HfTiNi2Si4 (Pm), -1% uniaxial strain along [100]
functional: PBE
longest Hf bond length in the first coordination shell: 3.041 Å
avg. transverse strain ε_T: 0.362 %

germanium antimonide (F-43m)
functional: LDA
remark: doubtful
ΔE relative to the B1 phase: 254.0 meV/atom

Ga3Al2Sb5 (R3m)
functional: PET-OMat-S (machine-learned potential)
V/N: 30.1 A^3/atom

delta-TiCu (P4/mmm), +3.6% uniaxial strain along [100], other dimensions held
functional: PET-OMat-S (machine-learned potential)
lowest zone-center optical phonon frequency (negative if imaginary): 185.7 cm-1

GeSi11 (P-4m2)
functional: PBE
remark: doubtful
electron effective mass: 0.27 m_e

Mg3SnO4 (Cmmm)
functional: PBE+D3(BJ)
remark: without LO-TO splitting
highest Γ-point phonon frequency: 550 cm-1

PbBi (P4/mmm), -3% biaxial strain in the (110) plane
functional: PW91
average DOS within approximately ±0.2 eV of the Fermi level: 0.522 states/eV per atom
mean Fermi speed: 10.69 10⁵ m/s

In4PAs3 (Cmm2), +2.4% biaxial strain in the (100) plane
functional: GFN1-xTB (tight binding)
lowest zone-center optical phonon frequency (negative if imaginary): 30.03 cm-1

Hf6FeGa2 (P-62m)
functional: PET-OMat-S (machine-learned potential)
E_form: -0.34 eV/atom

WFe2Al (Fm-3m)
functional: r2SCAN
remark: not the ground state
average DOS within approximately ±0.2 eV of the Fermi level: 0.700 states/eV per atom
mean Fermi speed: 1.975 10⁵ m/s
spin polarisation in the vicinity of the Fermi level: 93.29 %
maximum local spin moment: 0.663 Bohr magnetons

BaTiO3 (Amm2), +3% uniaxial strain along [010], other dimensions held
functional: PET-OMat-S (machine-learned potential)
lowest zone-center optical phonon frequency (negative if imaginary): 60.19 cm-1

anatase titanium(IV) oxide
functional: vdW-DF2
calculated E_g (direct): 2.275 eV
experiment: smallest direct gap 3.5 eV (anatase)

rock-salt InSe (Fm-3m)
functional: rVV10
V/N: 26.4 A^3/atom

AuCu3-type YSn3 (Pm-3m)
functional: PBEsol
mean Fermi speed: 7.185 10⁵ m/s

LiPbCoF6 (P321)
functional: r2SCAN
maximum local spin moment: 3.220 Bohr magnetons

MnReS4 (P-1), -2.25% uniaxial strain along [001]
functional: MACE-MPA-0+D3(BJ) (machine-learned potential)
V/N: 17.3 A^3/atom

WMoCuAl5 (P4/mmm)
functional: EAM (force field)
remark: without LO-TO splitting
highest Γ-point phonon frequency: 289 cm-1

TaSnS3Se, sheet, -1% biaxial strain in its plane
functional: LDA
vacuum work function: 5.54 eV

Ba2SbNbSe6 (P-3m1)
functional: PET-MAD-S 1.6 (machine-learned potential)
remark: without LO-TO splitting
highest Γ-point phonon frequency: 259 cm-1

Co2Ni3Si10 (Immm), +1% biaxial strain in the (001) plane
functional: PET-OMat-S (machine-learned potential)
ΔE vs. the undeformed cell: 1.835 meV/atom
average in-plane stress (σ_xx + σ_yy)/2 (tensile > 0): 2.162 GPa

SrMgTi2O6 (Fm-3m)
functional: RPBE
electron effective mass: 0.61 m_e

In4AlN3As2 (R3m)
functional: PET-OMat-S (machine-learned potential)
V/N: 19.3 A^3/atom

K2TaNbO6 (P4/mmm)
functional: r2SCAN
E_form: -2.89 eV/atom

Mn5Ag3Al5 (R3m)
functional: PBE
V/N: 15.2 A^3/atom